First-principles data

cubic CeO2, Au incorporated on the Ce sublattice
functional: hybrid DFT (HSE06)
minimum Au–O interatomic distance in charge state +1: 2.05 Å
off-center displacement of Au (charge state +1): 0.00 Å
minimum Au–O interatomic distance in charge state -1: 1.97 Å
off-center displacement of Au (charge state -1): 1.17 Å
minimum Au–O interatomic distance in charge state -3: 2.56 Å
off-center displacement of Au (charge state -3): 0.01 Å

an O vacancy holding one H in amorphous In-Al oxide (In:Al = 2:1)
functional: HISS
remark: a learned potential made the glass; not checked against measurements
standard deviation over sites of the lowest single-hop barrier, charge +1, from H on metal to a hydroxyl: 0.20 eV

a-Nb$_2$O$_5$, reaction Nb-O + HF → Nb-F + H-O of one molecule with one Nb-O bond, at one 1.88 Å bond picked for a low product, with the attacked Nb bonded to 5 O, and the leaving O to 2 Nb at an angle of 99° to the bond, in the product
functional: r2SCAN+rVV10
remark: a learned potential made the glass; other bonds change too; the molecule splits at another bond first; the attacked bond doesn't fully break
distance between the attacked Nb and the leaving O: 2.12 Å
Nb–F_mol distance at the attacked Nb: 1.98 Å
r(F_mol···H_transferred): 2.22 Å
O···H distance (leaving atom to transferred atom): 1.01 Å

amorphous GaZnO_x (Ga/Zn = 1/2), Ga atom (neighbours O at 1.83, 1.85, 1.87 and 1.92 Å; nearest metal Ga at 3.13 Å; 2.21 Å from the defect) at interstitial H (charge +1; as a hydroxyl; nearest metals Ga at 2.2 Å, Ga at 2.4 Å, Zn at 2.5 Å, Zn at 2.7 Å and Zn at 2.9 Å)
functional: r2SCAN ΔSCF
remark: not checked against measurements; a learned potential made the glass; without the cell's charged background, about 0.2 eV higher per unit of positive charge
XPS chemical shift ΔE$_b$ of the Ga 2p level relative to its mean in the defect-free film: 0.38 eV

bare anatase TiO2(101), reaction Ti* + SiBr4(g) → [1 Si in Ti's place]* + TiBr4(g) at a top Ti atom (originally bonded to 5 O), 1.55 nm² cell
functional: r2SCAN+rVV10
remark: not checked against measurements
ΔE of the conversion reaction: -0.31 eV

rutile GeO$_2$, tantalum at the germanium position (TaGe), in its lowest form at each charge
functional: hybrid DFT (HSE06)
remark: not checked against measurements
relaxation volume of the defect with charge 0: 8.2 Å3

amorphous InGaO_x (In/Ga = 2/1), O atom (bonded to 2 In and 1 Ga; 3.78 Å from the defect) at an O vacancy (charge 0; the missing O was bonded to 2 In and 2 Ga; nearest metals In at 1.8 Å, Ga at 1.8 Å, In at 2.1 Å, Ga at 2.3 Å and Ga at 3.7 Å)
functional: LAK on r2SCAN geometries
remark: such values missed their lab check; a learned potential made the glass
¹⁷O quadrupolar coupling constant C_Q: 3.72 MHz

Fe (Im$\bar{3}$m, No. 229), interstitial chlorine diffusion, ferromagnetic, under 1 bar of Cl2, as if the solution stayed dilute and no compound formed
functional: RPBE + harmonic transition-state theory
remark: not checked against measurements; the small cell strains the interstitial, raising its energy; the small cell strains the saddle, raising its energy
log₁₀[Φ/(atoms m⁻¹ s⁻¹)] at 100 °C: -50.1
log₁₀[Φ/(atoms m⁻¹ s⁻¹)] at 400 °C: -19.9
log₁₀[Φ/(atoms m⁻¹ s⁻¹)] at 800 °C: -5.9

cyclo[C(CH$_2$CH$_3$)(SiI)CHCHCHCH](ads) → cyclo[C(CH$_2$CH$_3$)(Si)CHCHCHCH](ads) + I(ads) on Ni/Si-terminated NiSi(010), axes ordered b < a < c
functional: rev-vdW-DF2
remark: not checked against measurements
ΔE$_{rxn}$ (species adsorbed separately): -0.12 eV

BH$_2$/Mo(110) with 2.3 acac nm⁻² preadsorbed, 1.75 nm² cell, acac: acetylacetonate
functional: rev-vdW-DF2
remark: this method missed its lab check on clean surfaces; the layer rearranges into a higher form than its reference, and a lower one may exist; the layer has a lower arrangement that the search missed
formation energy relative to BH$_3$(g) and H$_2$(g): -2.28 eV

Si3≡Si• dangling bond near the HfSiO$_4$/Si(001) interface, 0.5 Å into the Si from interface 2, the lower (001) face of Si against HfSiO4, total charge 0, reaction: Si-H + H′2 → Si-H′ + HH′
functional: RPBE
remark: one path at one site in one model; the same calculation in HSE06 missed its lab check
forward reaction barrier: 2.28 eV
energy of the transition state relative to the final state: 2.34 eV
total-energy change from initial to final state: -0.06 eV

monoclinic HfO2 (P21/c), Se on O's site, threefold O site, neutral, Se relaxed off the site
functional: DFT (PBEsol)
d(Se–Hf) for the 3rd closest Hf neighboring Se or its starting site: 2.66 Å
radial force constant for the 3rd shortest Se–Hf contact (counting Hf atoms neighbouring Se or its unrelaxed site): 4.6 eV/Å²
d(Se–O) for the 2nd closest O neighboring Se or its starting site: 2.75 Å
k$_{stretch}$(Se–O) for the 2nd nearest O neighbouring Se or its starting site: 3.8 eV/Å²
d(Se–O) for the 3rd closest O neighboring Se or its starting site: 2.90 Å
radial force constant for the 3rd shortest Se–O contact (counting O atoms neighbouring Se or its unrelaxed site): 2.6 eV/Å²